DFT results

* AgNbO3 [C2/c]: G0W0@r2SCAN (with r2SCAN's spin-orbit coupling added) calculated least direct gap by G0W0 with spin-orbit coupling 3.95 eV, calculated excess of the least direct gap over the band gap by G0W0 with spin-orbit coupling 0.10 eV
* Ga5RuO4 [C2/m]: r2SCAN meta-GGA density 7.05 g/cm³, energy above competing phases 79 meV/atom, states at Fermi level 0.08 per eV per atom
* scheelite-type ZrGeO4: HSE06 hybrid DFT calculated band gap 5.78 eV
* CaTiSe2 [R-3m]: r2SCAN meta-GGA calculated band gap 0.00 eV
* K3DyF6 [P-62m]: r2SCAN meta-GGA (remark: 4f moments left out) net moment 0.00 μB/atom
* Mg2Zr5O12 [P-1], (112) face: r2SCAN meta-GGA surface energy 0.94 J/m2
* HfNbSe4 [P3m1]: r2SCAN+rVV10 energy of formation -1.23 eV/atom
* BaZr(BO3)2 [R-3c]: r2SCAN meta-GGA electronic permittivity by r2SCAN 3.28
* BaCu2S2 [Pnma]: DD-r2SCANH with spin-orbit coupling excess of the least direct gap over the band gap by DD-r2SCANH 0.00 eV
* NiRh3Al4 [I4/mmm]: r2SCAN meta-GGA net moment 0.00 μB/atom
* ScTi4Co3Pd12 [R3m]: r2SCAN meta-GGA density 9.73 g/cm³, energy above competing phases 49 meV/atom, cohesive energy 4.88 eV/atom, states at Fermi level 0.30 per eV per atom
* Ca3Fe4Sn13 [Pm-3n]: DFT-LDA volume 21.0 Å³/atom
* Zn2ZrO4 [Pc]: r2SCAN meta-GGA volume 11.6 Å³/atom
* LiScGeS4 [Pnma], gap: G0W0, wavelength: 589, thickness: 500: G0W0@r2SCAN calculated band gap by G0W0 to which the spectrum is moved 3.29 eV
* SrPdF6 [R-3]: r2SCAN meta-GGA energy of formation -2.58 eV/atom
* BaTmCuFeO5 [P4mm], element: Cu: PBEsol+U+V (U and V by linear response) (remark: 4f levels left out) band gap by PBEsol+U+V 2.23 eV
* Zr3O7 [P-1]: r2SCAN+rVV10 net moment 0.00 μB/atom
* Nb3Al [P42/n], (130) surface: r2SCAN meta-GGA work function 4.05 eV
* LiIn2Si2N5 [P2_1]: r2SCAN meta-GGA volume 11.6 Å³/atom
* FeO2 [I-42d]: HSE06 hybrid DFT calculated band gap 1.06 eV
* NaTaNb2N4 [Pmma]: r2SCAN meta-GGA density 8.71 g/cm³, energy above competing phases 31 meV/atom, cohesive energy 6.33 eV/atom, states at Fermi level 0.06 per eV per atom
* La2CoSnO6 [P2_1/c]: r2SCAN+U+rVV10 energy of formation -2.80 eV/atom
* Sr2NbMoO6 [P4/mbm]: r2SCAN meta-GGA largest atomic moment 1.03 μB, magnetisation 0.00 T, size of the spin polarisation at Fermi level 0.00 %, lead of parallel spins over the best other order -270 meV per magnetic atom
* NbV3Cr4Al4 [P-3m1]: r2SCAN meta-GGA energy above competing phases 43 meV/atom, cohesive energy 4.28 eV/atom, states at Fermi level 0.34 per eV per atom
* CrN [P-6m2]: r2SCAN meta-GGA net moment 0.00 μB/atom
* CaCoN [P42/mmc], (100) surface: r2SCAN meta-GGA surface energy 1.55 J/m2
* Fe2PdS4 [Cmm2]: r2SCAN+rVV10 energy of formation -0.45 eV/atom
* CrRhSn2 [Amm2]: r2SCAN meta-GGA largest atomic moment 3.18 μB, magnetisation 0.03 T, size of the spin polarisation at Fermi level 4 %
* Sr2ZnCoO4 [P3121]: r2SCAN+U largest atomic moment 2.41 μB, magnetisation 0.00 T, lead of parallel spins over the best other order -3 meV per magnetic atom
* TaV2Mo2C3 [I4/mmm], (001) surface: GGA-PBEsol surface energy 2.08 J/m2
* NiPd2Zn [Fm-3m], (102) face: r2SCAN meta-GGA surface energy 1.70 J/m2
* GaSi3 [P-3m1], no spin: r2SCAN meta-GGA volume 20.0 Å³/atom